Computed values

[PET-MAD-S 1.6 (machine-learned potential)] Zn2NbMg (P4/mmm), neutral zinc vacancy (V_Zn), 32-atom cell, from the pure elements: E_form = 1.45 eV
[DFT (PBEsol)] Ni2IrSc4 (R-3m), neutral scandium vacancy (V_Sc) (7-fold site), 28-atom cell, from the pure elements: E_form = 3.09 eV
[DFT (r2SCAN)] Zn2RhY3 (P4/mmm), neutral zinc-on-yttrium antisite defect (Zn_Y) (14-fold site), 24-atom cell, from the pure elements: E_form = 1.22 eV
[DFT (LDA)] In2Ni6C (Fm-3m), neutral carbon vacancy (V_C), 36-atom cell, from the pure elements (remark: doubtful: it includes the strain energy of another functional's geometry): E_form = 0.73 eV
[r²SCAN+rVV10] CsGeO6I (P312), neutral oxygen vacancy (V_O), 27-atom cell, from the pure elements (remark: doubtful: it includes the strain energy of another functional's geometry): E_form = 1.74 eV
[DFT (PBEsol)] Zn2Pd8P (P4/mmm), neutral zinc vacancy (V_Zn), 44-atom cell, from the pure elements: E_form = 2.89 eV
[DFT (LDA)] InB3P2As2 (Amm2), neutral arsenic vacancy (V_As), 72-atom cell, from the pure elements (remark: doubtful: it includes the strain energy of another functional's geometry): E_form = -0.10 eV
[SOGGA] Pb7S5SeTe (Imm2), neutral sulfur vacancy (V_S) (site 3 of 5), 28-atom cell, from the pure elements (remark: doubtful: it includes the strain energy of another functional's geometry): E_form = 2.06 eV
[r²SCAN+D3(BJ)-ATM] Ag2V3SbS6 (P-62m), neutral vanadium vacancy (Vac_V), 36-atom cell, from the pure elements: E_form = 5.09 eV
[DFT (LDA)] AlTiN2 (I-42d), neutral titanium-on-aluminum antisite defect (Ti_Al), 32-atom cell, from the pure elements: E_form = -0.88 eV
[DFT (r2SCAN)] YMg5Ca2 (I4/mmm), neutral calcium vacancy (V_Ca), 32-atom cell, from the pure elements: E_form = 1.52 eV
[PET-OMat-S (machine-learned potential)] Ag3Te (C2/m), neutral tellurium vacancy (V_Te), 32-atom cell, Te-rich: E_form = 0.86 eV
[HSE06+D3(BJ)] ordered GaTe0.25Se0.75 (P21/m), neutral gallium self-interstitial (Ga_i), 32-atom cell, from the pure elements (remark: doubtful: it includes the strain energy of another functional's geometry): E_form = 1.75 eV
[SevenNet-0 (machine-learned potential)] Hf2Co2Pt2ZnAl (P-4m2), neutral Hf-on-Pt antisite, 32-atom cell, from the pure elements: E_form = 1.94 eV
[DFT (PBEsol)] selenium (P212121), neutral lithium in an interstitial position (Li_i), 32-atom cell, from the pure elements (remark: doubtful: it includes the strain energy of another functional's geometry): E_form = -1.37 eV
[PET-OMAD-S (machine-learned potential)] Ga4Au3PdBa2 (P-4m2), neutral barium vacancy (V_Ba), 30-atom cell, from the pure elements: E_form = 3.04 eV